First-principles data

Calculations on CsKTe in P4/nmm with strained cells' stresses (r2SCAN+rVV10) yield a P-wave modulus (AMSET input) of 22 GPa.

With DFT-r2SCAN, we obtain for V<sub>2</sub>P in #62 a cell volume per atom of 12.6 Å³/atom.

With DFT-HSE06, we obtain for Cu<sub>5</sub>FeO<sub>8</sub> in #216 an ω<sub>max</sub>(Γ) in HSE06 without LO-TO splitting of 675 1/cm, an IR intensity of the strongest mode (HSE06) of 7493 km/mol per formula unit, a volume-normalized sum of all IR mode intensities calculated with HSE06 of 72.34 km/mol per Å³, a strongest IR line intensity normalized to the sum of all IR intensities, calculated with HSE06 of 74 % and a strongest IR-active phonon frequency from the HSE06 hybrid functional of 414 1/cm.

Calculations on Bi<sub>7</sub>Ta<sub>3</sub>O<sub>18</sub> in #12 with DFT-r2SCAN yield a shear modulus μ of 53 GPa and a Young modulus of 132 GPa.

Calculations on the (20-3) surface of La2Al7 in C2/m with DFT-r2SCAN yield a surface energy of 0.94 J m⁻².

With DFT-r2SCAN, we obtain for the CaCu<sub>3</sub>Ga<sub>2</sub>(100) surface in #65 a vacuum work function of 3.89 eV.

Calculations on tetragonal BiOI in #129 with r2SCAN+rVV10 yield a largest eigenvalue of κ<sub>lat</sub> (r2SCAN, phonon BTE, T = 300 K) of 3.71 W/m·K.

Calculations on half-Heusler ScAuSn in #216 with DFT-r2SCAN yield a theoretical energy band gap of 0.22 eV.